| compound | symmetry | functional | remark | formation energy [eV atom⁻¹] |
|---|---|---|---|---|
| In2PBi | P3m1 | HSE06 | doubtful: it includes the strain energy of another functional's geometry | -0.09 |
| NiP4Rh3Ru4 | P-43m | HSE06 | - | -0.70 |